First-principles data

crystal, space group, theory, effective mass of electrons [m_0]
tetragonal GeSn2Zn3O6, "P4mm, No. 99", r²SCAN+rVV10, 0.64